Compound	Symmetry	System	Theory	Result
AgAuGa2Se4	I-4, No. 82	+2.25% uniaxial strain along [100], other dimensions held	HSE06	theoretical minimum direct energy gap 0.750 eV; ΔE vs. the undeformed cell 2.872 meV/atom; uniaxial normal stress (compression negative) 1.727 GPa
Sr2BiSbO2Te3	Cm, No. 8	-	HSE12s	theoretical minimum direct energy gap 1.284 eV
LiNaTa2S6	Amm2, No. 38	-	HSE06@PBE	theoretical minimum direct energy gap 2.681 eV
SOI2	P21/m, No. 11	-	HSEsol	theoretical minimum direct energy gap 1.780 eV
C3H9ClSi	P21/m, No. 11	-	HSE06+D3	theoretical minimum direct energy gap 7.241 eV
C26H26Br2N2Te3	P-1	-	HISS+SOC	theoretical minimum direct energy gap 1.450 eV
Rb2Se5	C2/m, No. 12	-	r2SCAN	theoretical minimum direct energy gap 1.286 eV
C24H20O4	P21/c, No. 14	at 4 GPa	r2SCAN+D3(BJ)	theoretical minimum direct energy gap 0.244 eV